| compound | symmetry | system | method | remark | average inverse phonon lifetime due to defects at 2 THz [ns⁻¹] | average inverse phonon lifetime due to defects at 3 THz [ns⁻¹] | average inverse phonon lifetime due to defects at 4 THz [ns⁻¹] | average inverse phonon lifetime due to defects at 6 THz [ns⁻¹] | average inverse phonon lifetime due to defects at 8 THz [ns⁻¹] | average inverse phonon lifetime due to defects at 12 THz [ns⁻¹] |
|---|---|---|---|---|---|---|---|---|---|---|
| 4H-SiC | P63mc | Li on Si's site, 4H polytype, quasi-cubic (k) Si site, neutral, 3 unpaired electrons, 1e20 defects/cm³ | r²SCAN + T-matrix and Boltzmann transport | this method missed its lab check; leaves out scattering by the defect's spin or reorientation; the change in the bonds probably reaches beyond the atoms calculated | 0.64 | 3.4 | 12 | 110 | 170 | 110 |